When a surface N atom (bonded to 3 Si, and to B of the adsorbate; 0.1 Å below the adsorbate-free surface's top heavy atom) beside intact adsorbed BCl3 on beta-Si3N4 (0001) (clean surface) (adsorbed at an areal density of 0.67/nm²) is calculated with HSE06 ΔSCF on r2SCAN+rVV10 geometries (remark: its lab check passed, but had no case like this; the surface is metastable, as it has a lower form; at best metastable, as a reacted form is lower), the N 1s core-level binding energy (CLBE, from the surface's pre-adsorption vacuum level, aligned to one measured peak) is 404.83 eV and the N 1s core-level shift with respect to the substrate line is 2.17 eV.